Calculated properties

Formula  Symmetry  Case  Method  Remark  Result  measured
TeS2  P-3m1  +1.5% biaxial strain in the (0001) plane  PET-OMat-S+D3(BJ) (machine-learned potential)  -  energy difference ΔE with respect to the unstrained lattice 3.651 meV atom⁻¹; avg. in-plane stress (+ = tension) 1.514 GPa  -
Hf2TaV3N6  R32  -  r²SCAN  -  volume per atom 10 A^3/atom  -
orthorhombic Cs$_{4}$Li$_{2}$Na$_{2}$Se$_{3}$Te  No. 42  at 6 GPa  r²SCAN  -  computed energy gap 2.5 eV  -
tetragonal As$_{2}$BiCsZn$_{4}$  No. 123  at 0.5 GPa  r²SCAN  -  volume per atom 25 A^3/atom  -
hexagonal AgCu$_{3}$Nb$_{2}$  No. 187  -  MACE-MPA-0 (machine-learned potential)  -  frequency of the highest optical mode at Γ in the computed cell 233.7 1/cm; mixing enthalpy with respect to P6/mmm NbCu$_{2}$ and P6/mmm NbAg$_{2}$ 35.02 meV atom⁻¹  -
SrCa2As2  P-3m1  -  AFQMC  -  cohesive energy per atom 3.536 eV per atom  -
orthorhombic Si$_{2}$Zr  No. 63  -3% biaxial strain in the (001) plane, other dimensions held  HSE  without LO-TO splitting  highest-frequency Γ mode without LO–TO splitting 477 1/cm  -
monoclinic Ag$_{2}$S$_{3}$Si  No. 9  at 4 GPa  HSE  -  computed energy gap 2.7 eV  -
tetragonal Cd$_{2}$HgSTe$_{2}$  No. 119  -  GGA-PBEsol  -  computed energy gap 0.0 eV  -
D022-type AlNi$_{3}$  -  -  GGA-PBEsol  -  formation enthalpy -0.4 eV per atom  AlNi3 (Cu3Au type, Pm-3m): formation enthalpy = -0.408 eV/atom
hexagonal LaLuO$_{3}$  No. 187  -  GGA-PBEsol  -  Debye temperature from elastic wave velocities 313.8 K  -
cubic Co$_{2}$GaRu  No. 225  -  GGA-PBEsol  -  lowest zone-center optical phonon frequency (negative if imaginary) 176.8 1/cm  -